Simulation summary

With rev-vdW-DF2//r²SCAN+rVV10, we obtain for butanal adsorbed on amorphous SiO2 with 4.1 Si-CH3 per nm² (molecularly adsorbed at 0.69 per nm²) (remark: not checked against measurements; one small patch, and a learned potential made the glass; at best metastable, as a reacted form is lower in r2SCAN+rVV10) an E_ad (negative values indicate attraction to the surface) of -0.53 eV.